First-principles data

We ran optB88-vdW//r2SCAN+rVV10 on an inhibitor layer of 1,3-diisopropylimidazol-2-ylidene (bound by IiPr + H* → C9H17N2*) on amorphous SiO₂ film surface with an areal OH density of 4.1/nm² (lateral cell area: 1.45 nm²) (remark: r2SCAN+rVV10 missed its lab check on layers' densities and losses; one more molecule would fit; one patch of a glass that a learned potential made; the slab has a lower form) and found that its coverage at saturation, defined by site exhaustion or by further molecules gaining over 0.6 eV less than the first is 0.7 molecules per nm².